When Gd3NSe3 (No. 62) is calculated with DFT (r2SCAN), the first-order pressure coefficient of the electronic gap is -67.3 meV/GPa, the calculated slope of E_g versus the natural logarithm of volume is 4.10 eV, the calculated rate of change of the minimum vertical gap with the natural logarithm of volume is 4.21 eV, the d ln μ/d ln V of the magnetic moment μ is 0.02 and the bulk modulus (K) is 61.0 GPa. We ran DFT (r2SCAN) on silicon (Si) (No. 12) and found that its first-order pressure coefficient of the electronic gap is -16.7 meV/GPa, its calculated slope of E_g versus the natural logarithm of volume is 1.47 eV, its calculated rate of change of the minimum vertical gap with the natural logarithm of volume is 0.88 eV and its bulk modulus (K) is 87.9 GPa. As measured, Si (Fd-3m) has a pressure slope of the gap of -14 meV/GPa and a bulk modulus of 97.83 GPa (single crystal, from single-crystal elastic constants).